magnesium oxide, Ag_Mg, overall spin moment 1 μB when the defect charge is 0, 0 μB when it is -1 / DD-r2SCAN (remark: from an extrapolated curve; such barriers missed their lab check, and real ones can be far lower) / classical barrier to hole trapping by the defect in charge state -1, from configuration-coordinate curves 1.21 eV
isolated Co adatom on Cu(100) with 25% Ru in the top layer / transition-state theory on r2SCAN+rVV10 with PBEsol's prefactor (remark: not checked against measurements; the slab's magnetism may be an artefact; the added element's arrangement is assumed; the prefactor is assumed, and may be tenfold off) / rate constant kex(25 °C) per path for exchange with a surface atom 0.047 s⁻¹ / rate constant kex(100 °C) per path for exchange with a surface atom 31 s⁻¹ / rate constant kex(250 °C) per path for exchange with a surface atom 49000 s⁻¹ / rate constant kex(400 °C) per path for exchange with a surface atom 3e+06 s⁻¹
amorphous Ga-Zn oxide (Ga:Zn = 2:1), O atom (bonded to 3 Ga at 1.85 to 1.89 Å), defect-free, quenched sample 6 / LAK on r2SCAN geometries (remark: such values missed their lab check; a learned potential made the glass) / electric quadrupole coupling constant C_Q of the O-17 nucleus 5.48 MHz
Ti2AlN in P63/mmc, (0001) surface, MAX-phase structure, 27.2 Å slab, relaxed in the 1×1 cell, cut between atomic planes 2.24 Å apart, with Ti outermost on one side and Al on the other, on the side cut with Ti outermost, for the Ti atom 2.31 Å below the outermost atom / r2SCAN (remark: r2SCAN probably overstates the clean faces' magnetism) / outward displacement from the ideal bulk position 0.00 angstrom / magnitude of the lateral shift from the unrelaxed bulk position 0.00 angstrom / q_Bader 1.32 e / nearest Ti–N separation 2.073 angstrom / magnetic moment on the atom 0.07 μB
otherwise clean (10-10)-oriented InN surface, reaction Al(CH3)3(g) + NH2* → NH(Al(CH3)2)* + CH4(g) (exchange with a surface group; the two bonds swap partners) at a surface In atom, neighbouring N capped by H, 1.61 nm² simulation cell / r2SCAN+rVV10 (remark: the surface rearranged as it relaxed) / Bader net atomic charge on the reacting N atom, transition state -1.32 e / Bader net atomic charge on the reacting H atom, transition state 0.32 e / Bader net atomic charge on the reacting Al atom, transition state 2.42 e / Bader net atomic charge on the reacting C atom, transition state -0.50 e
wurtzite GaN in P63mc, Cd on Ga's site next to a vacancy of N, charge +1, spin 1/2, about Cs symmetry, nucleus: Ga with 4 N at 1.93 to 1.99 Å, 5.16 Å from the atom with the most spin / HSE06 (remark: this charge is never the stable one; rough, as it's sensitive to the k-mesh; the isotropic part lacks core polarization) / ⁶⁹Ga principal hyperfine coupling constant (smallest in magnitude) 20.2 MHz / middle principal value of A(⁶⁹Ga) by magnitude 20.4 MHz / principal value of A(⁶⁹Ga) with the greatest magnitude 24.8 MHz
Si40O70 model of amorphous SiOₓ with x = 1.75, one triplet O2 molecule, lowest-energy interstitial site of one cell, centre 3.24 Å from the nearest pristine host atom, shortest nonbonded contact O···O 3.17 Å / r2SCAN+rVV10 (remark: not checked against measurements; the glass is a bond-switching model; the search can miss sites where the gas takes an electron or reacts) / solution energy E_sol (gas-phase reference, negative = bound) -0.31 eV / ΔZPE of dissolution 0.01 eV
clean p(2×2)-reconstructed Si(100) surface with asymmetric (buckled) dimers after uptake of 3.4 S atoms/nm², periodic surface cell, 1.18 nm² in area / rev-vdW-DF2//r2SCAN+rVV10 (remark: a rebuilt layer, which a real surface needn't reach; r2SCAN+rVV10 missed its lab check on level shifts) / ΔE_vac vs. the unmodified surface (referenced to the potential deep in the slab) 0.57 eV